Simulation summary

Si5C (space group P-3m1), Ge substituting for C, 1 in 6; HSEsol; mean density of states in a window of roughly ±0.4 eV centred on E_F: 0.024 states/eV per atom
Ag2TlAsS4 (space group I222, #23), (010) surface, 16.9 Å thick film; HSE06; computed electronic band gap: 2.12 eV
Zr2SiGeO8 (space group I-4m2, #119); GGA-PBEsol; mean atomic volume: 11.3 Å³/atom
Ti4RhPd (space group P4/mmm, #123); PET-MAD-S 1.6 (machine-learned potential) (remark: without LO-TO splitting); highest optical phonon frequency at Γ: 324 1/cm
Bi3Sb2S (space group C2/m, #12); HSE06; mean density of states in a window of roughly ±0.4 eV centred on E_F: 0.407 states/eV per atom
MgSnFeF6 (space group C2), (100) surface, 10.5 Å film; GGA-PBEsol; specific surface energy: 0.36 J m-2
MgBrAt (space group C2/m, #12), 2D slab, 2 ML; r²SCAN+D4+SOC; hole effective mass m_h* harmonically averaged over directions: 0.479 m₀
PdSe2 (space group Pa-3), (010) surface, 9.0 Å film; PET-OMat-S (machine-learned potential); specific surface energy: 0.21 J m-2
TaVFe (space group P4/nbm, #125); GGA-PBEsol; mean atomic volume: 13.9 Å³/atom
TaRhCu4 (space group F-43m, #216); GGA-PBEsol; computed electronic band gap: 0.00 eV
YSc4InN6 (space group P-3m1), neutral Sc vacancy (site 2 of 2), 36-atom cell, from the pure elements; r²SCAN+D3(BJ)-ATM; defect formation enthalpy ΔH_f: 10.52 eV
In3GaAs4 (space group Pm-3m); GGA-PBEsol (remark: doubtful: the cell and its end members may not have kept one structure); ΔH_mix relative to InAs (Fm-3m) and GaAs (Fm-3m): 29.29 meV per atom
Na2NiSnO4 (space group P2/m, #10), neutral Na-site vacancy (site 2 of 2), calculated in a cell of 32 atoms; LDA; total magnetic moment per cell: 7 μB; largest local spin magnetic moment μ_spin: 1.437 μB
Mg4Pt2GaSi (space group P-6m2, #187), (11-20) surface, 4.3 Å thick film; GGA-PBEsol (remark: doubtful); mean density of states in a window of roughly ±0.2 eV centred on E_F: 0.685 states/eV per atom
Ta2Ir2Au (space group P4/mbm, #127), Ti substituting for Ta, 25% Ti doping; r²SCAN+SOC; mean density of states in a window of roughly ±0.4 eV centred on E_F: 0.537 states/eV per atom
perovskite CdSnO3; r²SCAN+D3(BJ)-ATM; mean atomic volume: 12.0 Å³/atom
Ge2Si (space group P2/m), (001) surface, 9.7 Å film, hydrogen-capped; LDA; E_vac − E_VBM: 4.53 eV
Ti2Pt2AlSb (space group I-42d, #122); revTPSS; hole effective mass m_h* harmonically averaged over directions: 1.484 m₀
PdAuO2 (space group P63/mmc, #194), neutral Pd-site vacancy, calculated in a cell of 32 atoms; rev-vdW-DF2; mean density of states in a window of roughly ±0.4 eV centred on E_F: 0.478 states/eV per atom
ZrTe2S (space group P21/m, #11); rev-vdW-DF2; mean atomic volume: 25.7 Å³/atom
RbAcIn2Br6 (space group R3), Zn substituting for In (site 1 of 2), 1 in 6; TASK; total magnetic moment per cell: 1 μB; largest local spin magnetic moment μ_spin: 0.448 μB
Ba2AuZn3 (space group Fmmm), Ga substituting for Au, 1 in 4; vdW-DF2 (remark: doubtful: it includes the strain energy of another functional's geometry); substitutional energy: 0.91 eV
chalcopyrite CdSiP2; r²SCAN; computed largest eigenvalue gap in the neighborhood of the Fermi level: 1.597 eV; computed electronic gap between occupied and empty levels: 1.597 eV; vs experiment: band gap 2.3 eV (chalcopyrite)
α-LaB3O6, P substituting for O (site 1 of 3), on 1 of 36 sublattice sites; GGA-PBEsol (remark: doubtful: the cell isn't fully relaxed); total magnetic moment per cell: 1 μB; largest local spin magnetic moment μ_spin: 0.279 μB